Calculated properties

compound  symmetry  case  theory  result
gadolinium dichloride  P63/mmc, hexagonal  -  hybrid DFT (HSE06)  calculated Eg^dir 1.72 eV
CoTi4N2  C2/m, monoclinic  -  r2SCAN+rVV10  ρ 5.28 g/cc; ΔE vs. competing phases 311 meV/atom; E_coh 5.93 eV/atom; N(EF) 0.50 per eV per atom
NbTaO2N2  P21, monoclinic  -  DFT (r2SCAN)  net spin moment 0.00 μB/atom
Hf5Si3  P63/mcm, hexagonal  (10-12) facet  r2SCAN+rVV10  E_vac − EF 4.04 eV